First-principles data

formula; symmetry; method; G [GPa]; E [GPa]
Zr5ZnSb3; P63/mcm; r²SCAN; 75; 187
Ni7PdSn8; P-1; r²SCAN; 49; 129
In3SnO6; R-3; r²SCAN; 52; 139
PdSnAs; P21/c; r2SCAN+rVV10; 40; 107
beta-VO(SO4); Pnma; r2SCAN+rVV10; 47; 114
ordered In0.5Al0.5N; Pna21; r²SCAN; 90; 230
vacancy-ordered double perovskite Cs2WCl6; Fm-3m; r2SCAN+rVV10; 6; 17
ordered Cd0.5Zn0.5Te0.25Se0.75; C2; r²SCAN; 21; 55
ScGeTe4; P-1; r2SCAN+D4; 8; 22
TiSn2; Fddd; r²SCAN; 37; 95
Ho5Tl2Sb2; Cmce; r²SCAN; 34; 87
La2InTe; Cmcm; r2SCAN+rVV10; 28; 72
LaInO; P4/nmm; r²SCAN; 15; 42
Ca2VO3; P-3m1; r²SCAN; 93; 228
La3TiO; Pm-3m; PBEsol; 35; 90
AgCdInS3; Cm; r2SCAN+rVV10; 14; 38